Calculated properties

CF-type calcium monoaluminate, element: O / r2SCAN, initial state alone / average oxygen 1s XPS binding energy (initial-state estimate) 526.10 eV / site-to-site spread (max − min) of O 1s binding energies in the initial-state approximation 0.55 eV
La₅Nd₃O₁₂ in #156, element: O / r2SCAN, initial state alone / average oxygen 1s XPS binding energy (initial-state estimate) 526.04 eV / site-to-site spread (max − min) of O 1s binding energies in the initial-state approximation 0.18 eV
Ba2Ca(O2)3 in C2/c, element: O / r2SCAN, initial state alone / average oxygen 1s XPS binding energy (initial-state estimate) 528.71 eV / site-to-site spread (max − min) of O 1s binding energies in the initial-state approximation 0.56 eV
RbSc3Ta2Te2O16 in P2/c, element: O / r2SCAN, initial state alone / average oxygen 1s XPS binding energy (initial-state estimate) 527.34 eV / site-to-site spread (max − min) of O 1s binding energies in the initial-state approximation 1.92 eV
Cu₉O₈(O₂) in #2, element: O / r2SCAN, initial state alone / average oxygen 1s XPS binding energy (initial-state estimate) 529.40 eV / site-to-site spread (max − min) of O 1s binding energies in the initial-state approximation 1.75 eV